DFT results

distorted bare cubic TaN(100) surface, reaction Ru(chd)(CO)3 → C9H7O3Ru* + H* (by C-H scission, on the surface's metal atoms; Ru(chd)(CO)3 = tricarbonyl(1,3-cyclohexadiene)ruthenium), 10 Pa gas pressure, 1.54 nm² cell by transition-state theory on rev-vdW-DF2//r2SCAN+rVV10 (remark: this method missed its lab check on sticking probabilities; a structure isn't fully relaxed; its electronic state is in doubt; other bonds change too; the ideal slab's distortion is peculiar to this cell) -> Arrhenius activation energy of the reaction from the adsorbed state (250 °C) 1.11 eV, log10 of the rate constant of the reaction from the adsorbed state in s⁻¹ (250 °C) 2.5, log10 of the reverse rate constant in s⁻¹ (250 °C) 3.5, log10 of the reaction probability per collision (250 °C) 0.0
clean Cu(111) surface, reaction [C2H3O2]* + Ru(PhEt)(Et-chd) → [C2H3O2]Ru(PhEt)* + Et-chd (Ru(PhEt)(Et-chd) = (1-ethyl-1,4-cyclohexadiene)(ethylbenzene)ruthenium) at a full inhibitor layer of acetic acid (bound by AcOH → C2H3O2* + ½ H2; 6.7 per nm²), less one molecule per cell,, 10 Pa gas pressure, 1.48 nm² cell by transition-state theory on rev-vdW-DF2//r2SCAN+rVV10 (remark: not checked against measurements; from a constrained structure, not a true saddle; the products lie above the transition state; with estimated vibrations) -> Arrhenius activation energy of the reaction from the adsorbed state (250 °C) 1.50 eV, log10 of the rate constant of the reaction from the adsorbed state in s⁻¹ (250 °C) 1.4, log10 of the reaction probability per collision (250 °C) -16.1
amorphous SiO2 surface with an OH density of 4.1 nm⁻², reaction O-H* + Ir(MeCp)(chd) → O-Ir(chd)* + MeCpH (Ir(MeCp)(chd) = (1,3-cyclohexadiene)(methylcyclopentadienyl)iridium), 10 Pa gas pressure, 1.45 nm² cell by transition-state theory on rev-vdW-DF2//r2SCAN+rVV10 (remark: this method missed its lab check on sticking probabilities; a lower path may exist; one patch of a glass that a learned potential made; the slab has a lower form) -> Arrhenius activation energy of the reaction from the adsorbed state (250 °C) 1.64 eV, log10 of the rate constant of the reaction from the adsorbed state in s⁻¹ (250 °C) -2.6, log10 of the reverse rate constant in s⁻¹ (250 °C) 3.3, log10 of the reaction probability per collision (250 °C) -12.0
β-Si3N4(0001) with 6.0 OH and 6.0 NH per nm², reaction Mo(PhEt)2 → Mo(PhEt)* + PhEt (Mo(PhEt)2 = bis(ethylbenzene)molybdenum), 1.50 nm² cell, gas at 10 Pa by transition-state theory on HSE06-D3(BJ)//r2SCAN+rVV10 (remark: r2SCAN+rVV10 missed its lab check on sticking probabilities; a higher saddle may lie on the way; a lower path may exist; an upper limit; the slab has a lower form; with estimated vibrations) -> Arrhenius activation energy of the reaction from the adsorbed state (250 °C) 2.31 eV, log10 of the rate constant of the reaction from the adsorbed state in s⁻¹ (250 °C) -9.4, log10 of the reaction probability per collision (250 °C) -19.2